1. orthorhombic Hf0.5Zr0.5O2(100)/amorphous Al2O3 stack, Hf atom (bonded to 6 O at 2.08 to 2.34 Å; 2.1 Å from the defect's centre; 1.1 Å into the orthorhombic Hf0.5Zr0.5O2 from the interface) at an O vacancy (charge -1; spin moment 1 μB; at the interface) in a stack: PBEsol ΔSCF on HSE06 geometries (remark: atoms' shifts narrowly missed their lab check; one small model of the interface; the alloy is an ordered stand-in; includes a move of the unpaired electrons, which photoemission may not show; the frozen core made Hf's shifts 21% too large in test molecules) final-state contribution to the Hf 4f core-level shift relative to the average line inside defect-free orthorhombic Hf0.5Zr0.5O2 -0.64 eV